Simulation summary

3C-SiC in F-43m, Ni on C's site, neutral, 1e20 defects/cm³ by HSE06 (partly with r2SCAN force constants) + T-matrix and Boltzmann transport (remark: the same calculation in r2SCAN missed its lab check; may not be converged in the phonon mesh; from a small supercell, whose images affect the defect strongly) -> phonon heat conductivity at a temperature of 200 K 171 W/(m·K), phonon heat conductivity at a temperature of 400 K 119 W/(m·K), phonon heat conductivity at a temperature of 600 K 92.9 W/(m·K)